DFT results

We ran HSE06 + SOC on electron carriers in Ag2 S1 (P212121) and found that its highest power factor over relaxation time (with a coefficient of at least 100 microvolt per K, 900 K) is 7.1 ×10¹⁰ W/(m K² s). When Ba8 Hf1 O24 Ti7 (I4mm) is calculated with HSE, the electronic permittivity is 4.91, the refractive index is 2.22, the birefringence is 0.077, the reflectance below the gap is 0.143 and the electronic polarisability is 71.0 Å³ per formula unit.